First-principles data

* WBi2O6 [Pca21], nitrogen-for-oxygen substitution, site 4a: 0.23 0.27 0.85: r2SCAN with HSE06 band edges (remark: further charges may be stable) trap level Et − Ev (+3/+2) 0.57 eV, trap depth Ec − Et (+3/+2) 2.78 eV, trap level Et − Ev (+2/-1) 1.35 eV, trap depth Ec − Et (+2/-1) 2.01 eV